Simulation summary

Within HSE, one N atom replacing one O atom in amorphous In-Ga oxide (In:Ga atomic ratio 2:1) (mean over 3 sites with 4 In around the replaced O) (remark: a learned potential made the glass; not checked against measurements, and a related check on crystals missed; a single hole may be bound too weakly) is found to have an effective correlation energy U of -0.20 eV.
a single O2 molecule in an interstitial position in amorphous In2O3 (at a site beside a void where it rests at charge 0 as a triplet O2 molecule, with O bonded to no metal, and O bonded to no metal) was studied in HSE06 (relaxed in HSE06) (remark: a learned potential made the glass; not checked against measurements, and a related check on crystals missed; one site in one model; includes a lasting rearrangement of the glass), where its effective correlation energy U equals -0.50 eV.
Within HSE, V_N near the Si3N4/Si(001) interface (3.7 Å into the amorphous Si3N4 from interface 1, at a site bonded to 3 Si) (remark: one site in one model; this method missed its lab check) is found to have an effective correlation energy U (charge 0) of 0.14 eV.
interstitial hydrogen near the interface of a pseudomorphic Si0.5Ge0.5 layer on Si(001) (1.4 Å into the Si0.5Ge0.5 from interface 1, bonded to 1 Ge + 1 Si at charge +1, bonded to 1 Si at charge -1) was studied in HISS (remark: one site in one model; its depth differs with its charge; the same calculation in HSE06 missed its lab check), where its effective correlation energy U (charge 0) equals -0.51 eV.